Computed values

DFT-r2SCAN predicts that YScInGa [F-43m, #216] has an interband part of Im ε(ω) at a photon energy of 3 eV of 16 and an interband part of Im ε(ω) at a photon energy of 5 eV of 8.7. DFT-r2SCAN gives CaYZnIn [P4mm] an interband part of Im ε(ω) at a photon energy of 3 eV of 12 and an interband part of Im ε(ω) at a photon energy of 5 eV of 4.7. DFT-r2SCAN predicts that Sc2GaP [Cmcm, #63] has an interband part of Im ε(ω) at a photon energy of 3 eV of 8.9 and an interband part of Im ε(ω) at a photon energy of 5 eV of 9.6. DFT-r2SCAN predicts that Pd7Sb3 [C2/m, #12] has an interband part of Im ε(ω) at a photon energy of 0.5 eV of 80, an interband part of Im ε(ω) at a photon energy of 0.75 eV of 53, an interband part of Im ε(ω) at a photon energy of 1 eV of 37, an interband part of Im ε(ω) at a photon energy of 1.25 eV of 26, an interband part of Im ε(ω) at a photon energy of 1.5 eV of 20 and an interband part of Im ε(ω) at a photon energy of 2 eV of 14. r²SCAN+rVV10 predicts that CuNb2Te4 [P3m1, #156] has an interband part of Im ε(ω) at a photon energy of 0.5 eV of 11, an interband part of Im ε(ω) at a photon energy of 0.75 eV of 1.8, an interband part of Im ε(ω) at a photon energy of 1 eV of 0.76, an interband part of Im ε(ω) at a photon energy of 1.25 eV of 1.6, an interband part of Im ε(ω) at a photon energy of 1.5 eV of 9.4 and an interband part of Im ε(ω) at a photon energy of 2 eV of 12. DFT-r2SCAN gives Sc4VRu5 [P4/mmm, #123] an interband part of Im ε(ω) at a photon energy of 0.5 eV of 43, an interband part of Im ε(ω) at a photon energy of 0.75 eV of 27, an interband part of Im ε(ω) at a photon energy of 1 eV of 25, an interband part of Im ε(ω) at a photon energy of 1.25 eV of 31, an interband part of Im ε(ω) at a photon energy of 1.5 eV of 21 and an interband part of Im ε(ω) at a photon energy of 2 eV of 21. DFT-r2SCAN predicts that Ca2ScAlO [P4/mmm, #123] has an interband part of Im ε(ω) at a photon energy of 3 eV of 6.6 and an interband part of Im ε(ω) at a photon energy of 5 eV of 4.4. DFT-r2SCAN gives Ta2V3Sn [P6_3/mmc, #194] an interband part of Im ε(ω) at a photon energy of 3 eV of 16 and an interband part of Im ε(ω) at a photon energy of 5 eV of 11.